DFT results

crystal; space group; case; theory; result
Sc3YLu2O9; P3m1; under biaxial strain of +3% in the (0001) plane; MS2; volume per atom 12.3 A^3/atom
Pd2GeSi; P4/mmm; at 8 GPa; BLYP; volume per atom 15.6 A^3/atom
ScGe2SbTe5; P3m1; under biaxial strain of +3% in the (0001) plane, other dimensions fixed; rev-vdW-DF2; "directional harmonic mean hole mass ⟨1/mh*⟩⁻¹ 0.213 mₑ; energy relative to the unstrained structure 15.13 meV atom⁻¹; mean biaxial stress (tension positive) 2.638 GPa"
PtAgRu3; R3m; -; PET-OMAD-S (machine-learned potential); ΔEf 0.23 eV atom⁻¹